Computed values

Within rev-vdW-DF2, the S adatom on the Si-terminated tetragonal WSi₂(112) surface (1.2 S atoms per nm², energetically preferred site) is found to have a maximum host-atom displacement of 0.40 angstrom and an energy penalty for host lattice deformation of 0.49 eV.